First-principles data

Within r²SCAN+rVV10, (cyclopentadienyl)tris(dimethylamido)hafnium adsorbed on bare Co(0001) slab (simulation cell cross-section 0.84 nm²) (remark: crowded by its periodic images) is found to have a shortest distance from the molecule's Hf to the surface's Co of 2.93 Å, a shortest distance from the molecule's N to the surface's Co of 2.15 Å, a relative lengthening of the molecule's most elongated Hf-N bond upon adsorption of 5 % and a net Bader charge of the adsorbed molecule of -0.17 e.